1. wurtzite GeC [P63mc]: DFT (PBEsol) bulk modulus 186 GPa
2. NaZnAs [P6_3mc]: HSE06 hybrid DFT theoretical smallest direct gap 1.030 eV
3. Mn2B2Si [Cmmm], -2.4% biaxial strain in the (001) plane, other dimensions held: HSE06 hybrid DFT density of states within about 0.2 eV of the Fermi level 0.182 states/eV per atom, energy relative to the unstrained cell 26.22 meV/atom, mean in-plane stress, positive in tension -22.54 GPa
4. RbLi2SbBr6 [R-3], +0.8% biaxial strain parallel to (0001): HSE06 hybrid DFT (remark: without LO-TO splitting) top optical phonon 252 cm⁻¹
5. Ag4SnIn [P4/mmm]: PET-OMat-S (machine-learned potential) energy of formation -0.02 eV per atom
6. Cd3Zn2Se3STe [Cm], uniaxially strained by -1% along [010]: DFT-LDA (remark: doubtful: the gap is so narrow that the bands may be crossed or inverted) theoretical band gap 0.09 eV
7. W4Cu [I4/mmm]: r2SCAN+SOC volume 15.1 Å³ per atom
8. SrPb2SnTe4 [P2/m]: r2SCAN meta-GGA volume 35.1 Å³ per atom
9. Al2SeSBr2 [P-1]: r2SCAN+D3(BJ) energy of formation -1.30 eV per atom
10. Ga4InAl2N7 [R3m]: r2SCAN meta-GGA lowest optical phonon at the zone centre (negative if imaginary) 76.30 cm⁻¹, lattice thermal conductivity along the c axis at 300 K 7.618 W/(m K)
11. Zn7Al [P-6m2]: DFT (PBEsol) resistivity at 300 K 13.6 μΩ cm
12. alpha-O: MN15-L largest spin moment on one atom 0.836 μB